compound  symmetry  functional  bulk modulus [GPa]
RbPrCdSe3  Cmcm, #63  MACE-MPA-0 (machine-learned potential)  19
Sc2YAlO6  R-3, #148  SevenNet-0 (machine-learned potential)  144